DFT results

Compound  Space group  Functional  Result
Ca2Pt7  R-3m, #166  r2SCAN meta-GGA  unscreened Drude ħω_p 3.76 eV; lowest unscreened intraband plasma energy over electric-field directions 2.97 eV; plasmonic quality factor −ε1/ε2 at 633 nm 0.55; αs (opaque sample) 33 %; visible light transmittance of a 10 nm film 23 %; hyperbolic window width 0.00 eV
As4LaSr2Zn2  C2/m, #12  r²SCAN+rVV10  unscreened Drude ħω_p 2.37 eV; lowest unscreened intraband plasma energy over electric-field directions 0.27 eV; lowest plasmon energy 0.99 eV; interband threshold energy Eib 1.24 eV; width of the transparency window above the plasmon 0.25 eV; αs (opaque sample) 65 %
Rh5RuTi6  Immm, #71  r2SCAN meta-GGA  unscreened Drude ħω_p 3.41 eV; lowest unscreened intraband plasma energy over electric-field directions 3.28 eV; lowest plasmon energy 10.90 eV; αs (opaque sample) 43 %; visible light transmittance of a 10 nm film 26 %; hyperbolic window width 0.00 eV
Au2Ca5Ga2  Cmce, #64  r2SCAN meta-GGA  unscreened Drude ħω_p 2.64 eV; lowest unscreened intraband plasma energy over electric-field directions 2.49 eV; lowest plasmon energy 3.59 eV; width of the transparency window above the plasmon 0.00 eV; plasmonic quality factor −ε1/ε2 at 633 nm 0.49; αs (opaque sample) 39 %
TaRh2Cu  Fm-3m  r2SCAN meta-GGA  unscreened Drude ħω_p 3.57 eV; lowest plasmon energy 14.34 eV; αs (opaque sample) 43 %; visible light transmittance of a 10 nm film 23 %; mean imaginary part of the interband dielectric function from 800 to 2500 nm 43
Ca5Ag3  P63/mcm  r2SCAN meta-GGA  unscreened Drude ħω_p 3.25 eV; lowest unscreened intraband plasma energy over electric-field directions 3.17 eV; lowest plasmon energy 4.44 eV; width of the transparency window above the plasmon 0.00 eV; plasmonic quality factor −ε1/ε2 at 633 nm 2.1; αs (opaque sample) 24 %
Pd3Au3Ga2  P-62m  r2SCAN meta-GGA  unscreened Drude ħω_p 6.10 eV; lowest unscreened intraband plasma energy over electric-field directions 5.37 eV; plasmonic quality factor −ε1/ε2 at 633 nm 0.53; αs (opaque sample) 35 %; visible light transmittance of a 10 nm film 37 %; hyperbolic window width 0.00 eV
AlW2  P-3m1, #164  r2SCAN meta-GGA  unscreened Drude ħω_p 6.13 eV; lowest unscreened intraband plasma energy over electric-field directions 5.57 eV; lowest plasmon energy 22.33 eV; αs (opaque sample) 45 %; visible light transmittance of a 10 nm film 22 %; hyperbolic window width 0.00 eV
Ba4ZnIn  P4/mmm  r²SCAN+rVV10  unscreened Drude ħω_p 2.75 eV; lowest unscreened intraband plasma energy over electric-field directions 1.24 eV; lowest plasmon energy 8.18 eV; plasmonic quality factor −ε1/ε2 at 633 nm 0.47; αs (opaque sample) 44 %; visible light transmittance of a 10 nm film 46 %
CaCu5In  I-4m2  r2SCAN meta-GGA  unscreened Drude ħω_p 4.89 eV; lowest unscreened intraband plasma energy over electric-field directions 4.47 eV; lowest plasmon energy 11.91 eV; plasmonic quality factor −ε1/ε2 at 633 nm 1.5; αs (opaque sample) 27 %; visible light transmittance of a 10 nm film 41 %
PdTc3  P63/mmc, #194  r2SCAN meta-GGA  unscreened Drude ħω_p 5.58 eV; lowest unscreened intraband plasma energy over electric-field directions 5.07 eV; lowest plasmon energy 10.16 eV; αs (opaque sample) 33 %; visible light transmittance of a 10 nm film 7 %; hyperbolic window width 0.00 eV
Ca3Cu4Mg2  C2/m, #12  r2SCAN meta-GGA  unscreened Drude ħω_p 4.94 eV; lowest unscreened intraband plasma energy over electric-field directions 3.69 eV; lowest plasmon energy 10.59 eV; plasmonic quality factor −ε1/ε2 at 633 nm 1.7; αs (opaque sample) 23 %; visible light transmittance of a 10 nm film 46 %
AgAu3Ca2  Cm, #8  r2SCAN meta-GGA  unscreened Drude ħω_p 4.96 eV; lowest unscreened intraband plasma energy over electric-field directions 4.40 eV; lowest plasmon energy 8.36 eV; plasmonic quality factor −ε1/ε2 at 633 nm 0.17; αs (opaque sample) 38 %; visible light transmittance of a 10 nm film 31 %
Ag2Al6Ca3In  R-3m, #166  r2SCAN meta-GGA  unscreened Drude ħω_p 4.70 eV; lowest unscreened intraband plasma energy over electric-field directions 3.69 eV; lowest plasmon energy 12.50 eV; plasmonic quality factor −ε1/ε2 at 633 nm 0.25; αs (opaque sample) 34 %; visible light transmittance of a 10 nm film 21 %
CaMg5Sn6  Immm  r2SCAN meta-GGA  unscreened Drude ħω_p 7.57 eV; lowest unscreened intraband plasma energy over electric-field directions 5.94 eV; lowest plasmon energy 12.71 eV; plasmonic quality factor −ε1/ε2 at 633 nm 0.68; αs (opaque sample) 23 %; visible light transmittance of a 10 nm film 22 %
Ru4SnTi3  Pmmm, #47  r2SCAN meta-GGA  unscreened Drude ħω_p 2.20 eV; lowest unscreened intraband plasma energy over electric-field directions 1.65 eV; lowest plasmon energy 15.03 eV; αs (opaque sample) 44 %; visible light transmittance of a 10 nm film 11 %; hyperbolic window width 0.00 eV
ZrTe3  P21/m  r²SCAN+rVV10  unscreened Drude ħω_p 3.33 eV; lowest unscreened intraband plasma energy over electric-field directions 0.74 eV; lowest plasmon energy 17.29 eV; αs (opaque sample) 57 %; visible light transmittance of a 10 nm film 47 %; hyperbolic window width 0.26 eV
Au2Ga3Mg3Pd  P-62m, #189  r2SCAN meta-GGA  unscreened Drude ħω_p 5.86 eV; lowest unscreened intraband plasma energy over electric-field directions 5.78 eV; lowest plasmon energy 12.20 eV; plasmonic quality factor −ε1/ε2 at 633 nm 0.91; αs (opaque sample) 29 %; visible light transmittance of a 10 nm film 27 %
platinum monoboride  P-3m1, #164  r2SCAN meta-GGA  unscreened Drude ħω_p 3.32 eV; lowest unscreened intraband plasma energy over electric-field directions 2.04 eV; interband threshold energy Eib 0.41 eV; αs (opaque sample) 49 %; visible light transmittance of a 10 nm film 18 %; mean imaginary part of the interband dielectric function from 800 to 2500 nm 21
Ag3GaY2  Pmm2, #25  r2SCAN meta-GGA  unscreened Drude ħω_p 4.15 eV; lowest unscreened intraband plasma energy over electric-field directions 3.77 eV; lowest plasmon energy 11.52 eV; plasmonic quality factor −ε1/ε2 at 633 nm 0.61; αs (opaque sample) 37 %; visible light transmittance of a 10 nm film 38 %
SrIrSn3  I4mm  r2SCAN meta-GGA  unscreened Drude ħω_p 3.68 eV; lowest unscreened intraband plasma energy over electric-field directions 3.30 eV; lowest plasmon energy 13.39 eV; αs (opaque sample) 42 %; visible light transmittance of a 10 nm film 26 %; hyperbolic window width 0.00 eV
BaMgPt  Pnma, #62  r2SCAN meta-GGA  unscreened Drude ħω_p 3.16 eV; lowest unscreened intraband plasma energy over electric-field directions 2.90 eV; lowest plasmon energy 7.11 eV; plasmonic quality factor −ε1/ε2 at 633 nm 0.53; αs (opaque sample) 43 %; visible light transmittance of a 10 nm film 43 %
BaPdPt2Si2  P-3m1, #164  r2SCAN meta-GGA  unscreened Drude ħω_p 5.53 eV; lowest unscreened intraband plasma energy over electric-field directions 1.57 eV; lowest plasmon energy 12.19 eV; plasmonic quality factor −ε1/ε2 at 633 nm 0.01; αs (opaque sample) 39 %; visible light transmittance of a 10 nm film 39 %
ScTiSi2  Amm2  r2SCAN meta-GGA  unscreened Drude ħω_p 3.17 eV; lowest unscreened intraband plasma energy over electric-field directions 2.44 eV; lowest plasmon energy 17.44 eV; αs (opaque sample) 49 %; visible light transmittance of a 10 nm film 26 %; hyperbolic window width 0.00 eV
AgCdMgY  F-43m, #216  r2SCAN meta-GGA  unscreened Drude ħω_p 4.96 eV; lowest plasmon energy 10.66 eV; plasmonic quality factor −ε1/ε2 at 633 nm 0.49; αs (opaque sample) 41 %; visible light transmittance of a 10 nm film 49 %; mean imaginary part of the interband dielectric function from 800 to 2500 nm 31
ordered Zr0.25Ti0.75N  Cmmm, #65  r2SCAN meta-GGA  unscreened Drude ħω_p 7.24 eV; lowest unscreened intraband plasma energy over electric-field directions 7.12 eV; lowest plasmon energy 2.78 eV; width of the transparency window above the plasmon 0.00 eV; plasmonic quality factor −ε1/ε2 at 633 nm 3.8; αs (opaque sample) 22 %
SrCaNi2  Amm2  r2SCAN meta-GGA  unscreened Drude ħω_p 3.11 eV; lowest unscreened intraband plasma energy over electric-field directions 2.51 eV; lowest plasmon energy 7.23 eV; plasmonic quality factor −ε1/ε2 at 633 nm 0.04; αs (opaque sample) 49 %; visible light transmittance of a 10 nm film 31 %
Ga2MgRh2Sc  P-3m1, #164  r2SCAN meta-GGA  unscreened Drude ħω_p 4.18 eV; lowest unscreened intraband plasma energy over electric-field directions 3.31 eV; lowest plasmon energy 17.17 eV; plasmonic quality factor −ε1/ε2 at 633 nm 0.19; αs (opaque sample) 42 %; visible light transmittance of a 10 nm film 26 %
Ca12PdZn6  Im-3  r2SCAN meta-GGA  unscreened Drude ħω_p 2.41 eV; lowest plasmon energy 9.80 eV; plasmonic quality factor −ε1/ε2 at 633 nm 1.3; αs (opaque sample) 28 %; visible light transmittance of a 10 nm film 48 %; mean imaginary part of the interband dielectric function from 800 to 2500 nm 38
AgBaPd2  R-3m, #166  r2SCAN meta-GGA  unscreened Drude ħω_p 5.12 eV; lowest unscreened intraband plasma energy over electric-field directions 2.63 eV; lowest plasmon energy 6.14 eV; αs (opaque sample) 48 %; visible light transmittance of a 10 nm film 44 %; hyperbolic window width 0.40 eV
Pd5ZnP  P4/mmm  r2SCAN meta-GGA  unscreened Drude ħω_p 4.66 eV; lowest unscreened intraband plasma energy over electric-field directions 4.44 eV; plasmonic quality factor −ε1/ε2 at 633 nm 0.16; αs (opaque sample) 39 %; visible light transmittance of a 10 nm film 19 %; hyperbolic window width 0.00 eV
AgAu5Mg4  P4/mmm, #123  r2SCAN meta-GGA  unscreened Drude ħω_p 7.90 eV; lowest unscreened intraband plasma energy over electric-field directions 7.69 eV; plasmonic quality factor −ε1/ε2 at 633 nm 2.2; αs (opaque sample) 15 %; visible light transmittance of a 10 nm film 28 %; hyperbolic window width 0.00 eV